Calculated properties

## NiCu₃O₆ (Cmmm), H substitutional on O (H_O) (4-fold site), site fraction 1/18
r2SCAN+rVV10 results
remark: doubtful: differences from other cells or methods may come from unequal k-meshes, smearings or other settings
DOS within ~0.4 eV of EF: 0.342 states/eV per atom
net magnetic moment of the simulation cell (spin only): 10.01 μ_B
maximum spin magnetic moment on a single atom: 0.968 μ_B

## Ta₂WB₂ (P4/mbm)
PBEsol results
min. optical phonon freq. at Γ (imag. as negative): 136.1 cm-1

## SrAg2InGa (Imm2), (010) surface, 4.5 Å film
r²SCAN results
DOS within ~0.2 eV of EF: 0.535 states/eV per atom

## CaIrInGa2Al (Pmma), Na substituting for Ca, 1 in 4
r²SCAN results
DOS within ~0.4 eV of EF: 0.277 states/eV per atom

## Ir₆Al₂B, (111) surface slab, ~9 Å thick, indexed on the ordered crystal's axes, outermost Al replaced by In
HSE06 results
vacuum work function: 5.11 eV

## stannite Cu₂CdSnSe₄
r2SCAN+rVV10 results
calculated largest Eg near the Fermi energy: 0.482 eV
calculated occupied-unoccupied gap: 0.018 eV
experiment: band gap = 0.94 eV (stannite, direct)

## Hf2ZrNbS8 (P3m1), Cl substituting for S (site 1 of 8), 1 in 32
TM results
remark: doubtful: it includes the strain energy of another functional's geometry
substitution energy: -0.13 eV

## Ba₂AuN (R-3m)
PBEsol results
remark: doubtful
hole eff. mass (directional harmonic avg.): 0.437 m_0